First-principles data

r²SCAN gives La5Rh2Ag2 in No. 64 a Bader volume averaged over La sites of 24.8 Å³, a Bader volume averaged over Rh sites of 27.8 Å³ and a Bader volume averaged over Ag sites of 34.7 Å³.
r2SCAN+rVV10 gives C2H8N8O6Sr in C2/c a Bader volume averaged over Sr sites of 16.4 Å³, a Bader volume averaged over C sites of 7.8 Å³, a Bader volume averaged over O sites of 17.3 Å³, a Bader volume averaged over N sites of 11.6 Å³ and a Bader volume averaged over H sites of 2.0 Å³.
r²SCAN gives CeNiAsO in No. 129 a Bader volume averaged over Ce sites of 17.9 Å³, a Bader volume averaged over Ni sites of 12.9 Å³, a Bader volume averaged over As sites of 21.9 Å³ and a Bader volume averaged over O sites of 12.4 Å³.
r²SCAN predicts that TaW3B4 in Pmm2 has a Bader volume averaged over Ta sites of 11.8 Å³, a Bader volume averaged over W sites of 13.2 Å³ and a Bader volume averaged over B sites of 8.3 Å³.